| Formula | Symmetry | System | Theory | Result |
|---|---|---|---|---|
| Pd2CoSn4 | C2/m | +3% biaxial strain in the (001) plane, other dimensions held | r²SCAN | density of states N(E) averaged over approximately EF ± 0.2 eV 0.493 states/eV per atom; energy difference ΔE with respect to the unstrained lattice 20.94 meV atom⁻¹; ⟨σ∥⟩ (tension positive) 4.802 GPa |
| rock-salt TaC | Fm-3m | -3.6% biaxial strain in the (111) plane | r²SCAN | density of states N(E) averaged over approximately EF ± 0.2 eV 0.282 states/eV per atom; mean Fermi velocity ⟨vF⟩ 10.36 10⁵ m/s; energy difference ΔE with respect to the unstrained lattice 65.19 meV atom⁻¹; ⟨σ∥⟩ (tension positive) -27.34 GPa |